{"compound": "reaction Ru(Me-amd)* → Ru(CH3NC(CH3)NCH2)* + H* on Ru(10-11)", "system": "Me-amd: N,N'-dimethylacetamidinate", "method": "RPBE//rev-vdW-DF2", "remark": "this method puts whole depositions too far uphill", "reaction energy for separately adsorbed reactants and products [eV]": -0.64}
{"compound": "SiH₂Cl₂(ads) → SiHCl₂(ads) + H(ads) on the Mo(111) surface", "method": "rev-vdW-DF2", "remark": "not checked against measurements", "reaction energy for separately adsorbed reactants and products [eV]": -0.86}